Calculated properties

| Compound | Symmetry | Functional | Volume-normalized absorption cross section of a small nanosphere in water (400–700 nm) [μm²/μm³] | Volume-normalized absorption cross section of a small nanosphere in water (700–1350 nm) [μm²/μm³] |
|---|---|---|---|---|
| rhombohedral Sc4MgZnGa2 | R-3m | r2SCAN meta-GGA | 15 | 3.7 |
| Ti4C2ON | R-3m | r2SCAN meta-GGA | 21 | 9.0 |
| trigonal Sc3ZrAl8 | P3m1 | r2SCAN meta-GGA | 12 | 4.5 |
| hexagonal Ta2V3Pt | P63/mmc | r2SCAN meta-GGA | 11 | 3.7 |
| tetragonal TiNi2Zn | P4/mmm | r2SCAN meta-GGA | 12 | 6.8 |
| tetragonal MgAg4 | I4/m | r2SCAN meta-GGA | 36 | 0.58 |
| Ba3In2Si2 | Immm | r2SCAN meta-GGA | 13 | 4.6 |
| tetragonal YNiBN | P4/nmm | r2SCAN meta-GGA | 20 | 14 |
| orthorhombic Ba3Pt2Zn3 | Cmcm | r2SCAN meta-GGA | 27 | 6.9 |
| Hf3CuAu2Al3 | P-62m | r2SCAN meta-GGA | 13 | 4.2 |
| Mg3Rh2Au | P4/mmm | r2SCAN meta-GGA | 21 | 4.2 |
| tetragonal Ti3RhGa2 | P4/mmm | r2SCAN meta-GGA | 12 | 4.5 |